Calculated properties

scheelite-type LiGdF4 | DFT (PBEsol) (remark: of the electrons alone, at long wavelengths) | n 1.57 | Δn 0.0471